Relaxed structures from a DFT study of Ni substituting for Al at the (112)[1-10] symmetric tilt grain boundary in θ-CuAl2

They can include metastable forms and reference structures, such as a clean host or a free molecule. Learned potentials proposed many of the starting structures, and made any amorphous part.

A slab (91 Al, 46 Cu and 1 Ni atoms), relaxed in r2SCAN with the first 26 atoms held:
138
Lattice="8.4873 4.8752 0 0 9.7504 0 0 0 36.73" pbc="T T F"
Al 4.653 9.861 16.33
Cu 5.326 12.283 16.344
Cu 1.134 2.365 16.442
Cu 1.128 7.278 16.404
Cu 5.34 7.372 16.353
Al 7.498 8.501 16.944
Al 7.402 13.268 17.236
Al 3.289 3.054 17.622
Al 3.202 7.982 17.62
Al 0.022 5.878 18.091
Al 8.321 5.877 18.073
Cu 2.542 5.522 18.235
Cu 2.274 10.495 18.33
Al 5.314 6.227 18.544
Cu 5.461 8.673 18.502
Al 5.428 11.358 18.605
Al 1.071 3.484 19.176
Al 1.094 8.432 19.334
Cu 7.394 7.242 19.864
Cu 7.496 12.094 19.878
Cu 3.29 2.313 19.969
Cu 3.291 7.186 19.957
Al 6.75 4.679 20.083
Al 3.899 9.619 20.14
Al 6.899 9.654 20.135
Al 3.986 4.658 20.159
Al 3.221 3.756 6.528
Al 2.967 8.506 6.907
Al 2.948 11.061 6.867
Cu 3.212 6.149 7.118
Al 7.548 6.203 7.47
Al 7.4 11.105 7.565
Cu 1.139 2.588 7.831
Al 1.256 4.97 7.816
Al 5.198 4.963 7.76
Cu 5.261 7.398 7.844
Al 5.13 9.817 7.779
Cu 5.174 12.256 7.814
Cu 1.081 7.357 7.892
Ni 1.096 9.852 7.862
Al 7.427 8.598 8.59
Al 7.514 13.534 8.57
Al 3.186 2.528 9.393
Al 3.216 7.28 9.455
Al 0.438 1.283 9.933
Cu 1.063 3.764 10.034
Cu 5.346 3.781 10.003
Cu 1.129 8.581 10.021
Cu 5.298 8.639 10.031
Al 0.277 6.21 10.092
Al 6.13 6.244 10.073
Al 6.024 11.11 10.064
Al 3.2 4.957 10.748
Al 3.201 9.904 10.66
Al 7.43 8.565 11.43
Al 7.45 13.448 11.421
Al 1.835 2.493 12.079
Cu 1.06 4.93 12.13
Cu 5.333 4.951 12.142
Al 1.845 7.376 12.1
Al 4.568 7.391 12.117
Cu 1.075 9.815 12.088
Cu 5.313 9.836 12.144
Al 4.547 12.286 12.111
Al 7.45 6.217 12.73
Al 7.431 11.098 12.755
Al 3.203 4.859 13.539
Al 3.19 9.742 13.505
Cu 1.067 1.26 14.173
Al 0.255 3.63 14.16
Al 6.104 3.699 14.214
Cu 1.06 6.142 14.181
Cu 5.325 6.168 14.219
Al 0.276 8.528 14.159
Al 6.085 8.587 14.225
Cu 5.314 11.036 14.229
Al 3.186 2.517 14.865
Al 3.194 7.407 14.853
Al 7.447 5.953 15.536
Al 7.447 10.957 15.562
Al 1.779 4.772 16.075
Al 1.82 9.682 16.083
Al 4.607 4.946 16.252
Al 1.136 1.102 20.707
Al 1.184 5.892 20.691
Al 5.377 7.286 21.391
Al 5.401 12.141 21.382
Al 2.469 3.546 22.135
Cu 3.275 6.016 22.126
Cu 7.505 6.035 22.062
Al 2.479 8.415 22.127
Al 8.305 8.426 22.083
Cu 3.269 10.91 22.149
Cu 7.548 10.941 22.086
Al 8.304 13.335 22.083
Al 5.396 9.612 22.723
Al 5.402 4.736 22.785
Al 1.132 1.228 23.54
Al 1.163 6.112 23.542
Al 6.73 7.265 24.149
Cu 7.533 9.72 24.127
Al 4.034 2.4 24.231
Cu 3.284 4.821 24.207
Cu 7.522 4.826 24.177
Al 4.01 7.268 24.224
Cu 3.234 9.694 24.195
Al 6.769 12.15 24.193
Al 1.176 3.59 24.869
Al 1.129 8.441 24.904
Al 5.359 9.776 25.458
Al 5.405 4.905 25.623
Cu 7.537 8.47 26.165
Al 8.363 10.981 26.237
Cu 3.277 3.642 26.335
Al 2.569 6.082 26.321
Al 8.241 6.103 26.257
Cu 3.235 8.511 26.307
Al 2.483 10.988 26.27
Cu 7.495 13.382 26.316
Al 5.376 7.285 26.909
Al 5.355 12.128 26.924
Al 1.057 3.709 27.704
Al 1.133 8.435 27.767
Al 6.482 9.81 27.816
Cu 3.32 2.372 28.51
Al 7.345 4.824 28.545
Cu 3.312 7.251 28.528
Cu 7.426 7.402 28.523
Al 3.54 9.69 28.503
Cu 7.389 12.061 28.491
Al 3.336 4.799 28.637
Al 1.134 1.251 28.742
Al 1.061 6.088 29.016
Cu 5.365 3.697 29.318
Al 5.366 6.212 29.543
Cu 5.405 8.597 29.625
Al 5.359 11.109 29.865
Al 7.635 9.567 30.187

A slab (92 Al and 46 Cu atoms), relaxed in r2SCAN with the first 26 atoms held:
138
Lattice="8.4873 4.8752 0 0 9.7504 0 0 0 36.73" pbc="T T F"
Al 4.653 9.861 16.33
Cu 5.326 12.283 16.344
Cu 1.134 2.365 16.442
Cu 1.128 7.278 16.404
Cu 5.34 7.372 16.353
Al 7.498 8.501 16.944
Al 7.402 13.268 17.236
Al 3.289 3.054 17.622
Al 3.202 7.982 17.62
Al 0.022 5.878 18.091
Al 8.321 5.877 18.073
Cu 2.542 5.522 18.235
Cu 2.274 10.495 18.33
Al 5.314 6.227 18.544
Cu 5.461 8.673 18.502
Al 5.428 11.358 18.605
Al 1.071 3.484 19.176
Al 1.094 8.432 19.334
Cu 7.394 7.242 19.864
Cu 7.496 12.094 19.878
Cu 3.29 2.313 19.969
Cu 3.291 7.186 19.957
Al 6.75 4.679 20.083
Al 3.899 9.619 20.14
Al 6.899 9.654 20.135
Al 3.986 4.658 20.159
Al 3.22 11.016 6.268
Al 3.217 8.422 6.401
Al 3.206 3.718 6.615
Cu 3.205 6.138 7.078
Al 7.354 11.081 7.55
Al 7.535 6.212 7.555
Al 1.185 4.965 7.711
Cu 1.213 2.499 7.781
Al 5.205 4.972 7.753
Cu 1.142 7.42 7.8
Cu 5.272 7.427 7.816
Cu 5.205 12.255 7.795
Al 1.604 9.846 8.022
Al 4.788 9.852 8.059
Al 7.409 8.624 8.588
Al 7.48 13.495 8.579
Al 3.209 2.452 9.327
Al 3.207 7.412 9.329
Cu 1.101 3.761 9.967
Cu 5.312 3.765 9.994
Al 0.334 6.213 10.026
Al 0.322 1.361 10.07
Al 6.079 6.228 10.054
Cu 1.072 8.603 10.051
Cu 5.331 8.613 10.085
Al 6.094 11.12 10.093
Al 3.206 5.018 10.677
Al 3.2 9.9 10.698
Al 7.46 8.575 11.425
Al 7.431 13.451 11.427
Al 1.851 2.51 12.079
Cu 1.081 4.939 12.09
Cu 5.323 4.952 12.124
Al 1.845 7.379 12.096
Al 4.548 7.391 12.124
Cu 1.071 9.82 12.118
Al 4.556 12.278 12.106
Cu 5.326 9.839 12.161
Al 7.443 6.225 12.747
Al 7.446 11.096 12.752
Al 3.2 4.868 13.517
Al 3.195 9.74 13.524
Al 0.263 3.644 14.147
Cu 1.07 1.271 14.184
Al 6.101 3.703 14.213
Cu 1.062 6.139 14.171
Cu 5.325 6.166 14.213
Al 0.274 8.526 14.168
Al 6.091 8.585 14.231
Cu 5.318 11.039 14.233
Al 3.19 2.526 14.857
Al 3.193 7.402 14.854
Al 7.445 5.957 15.539
Al 7.454 10.955 15.558
Al 1.783 4.774 16.069
Al 1.82 9.682 16.087
Al 4.606 4.947 16.247
Al 1.138 1.102 20.707
Al 1.185 5.894 20.691
Al 5.377 7.284 21.39
Al 5.401 12.14 21.382
Al 2.469 3.545 22.134
Cu 3.276 6.015 22.126
Cu 7.506 6.034 22.062
Al 2.481 8.415 22.125
Al 8.305 8.425 22.082
Cu 3.269 10.908 22.149
Cu 7.548 10.94 22.086
Al 8.306 13.334 22.082
Al 5.395 9.61 22.722
Al 5.402 4.735 22.785
Al 1.133 1.227 23.54
Al 1.163 6.109 23.54
Al 6.729 7.263 24.148
Cu 7.532 9.718 24.126
Al 4.035 2.398 24.231
Cu 3.284 4.819 24.206
Cu 7.522 4.824 24.176
Al 4.009 7.266 24.224
Cu 3.233 9.692 24.195
Al 6.769 12.149 24.192
Al 1.176 3.588 24.87
Al 1.129 8.438 24.903
Al 5.359 9.771 25.458
Al 5.405 4.901 25.621
Cu 7.535 8.468 26.165
Al 8.362 10.979 26.236
Cu 3.277 3.64 26.335
Al 2.567 6.08 26.32
Al 8.243 6.102 26.256
Cu 3.235 8.507 26.306
Al 2.485 10.986 26.27
Cu 7.496 13.38 26.314
Al 5.375 7.282 26.91
Al 5.355 12.126 26.922
Al 1.056 3.708 27.703
Al 1.132 8.435 27.768
Al 6.483 9.809 27.816
Cu 3.32 2.37 28.51
Al 7.342 4.824 28.541
Cu 3.31 7.25 28.529
Cu 7.425 7.401 28.523
Al 3.542 9.688 28.502
Cu 7.388 12.06 28.488
Al 3.335 4.798 28.636
Al 1.134 1.25 28.741
Al 1.06 6.089 29.016
Cu 5.364 3.695 29.319
Al 5.365 6.211 29.544
Cu 5.406 8.596 29.626
Al 5.359 11.109 29.866
Al 7.635 9.565 30.189
